Calculated properties

Within MS-PBEl, Ti4N (space group Pm-3m) is found to have an atomic volume of 14.5 Å^3/atom. Ag₂RhAu (space group Cmmm) was studied in HISS (remark: doubtful), where its atomic volume equals 16.9 Å^3/atom.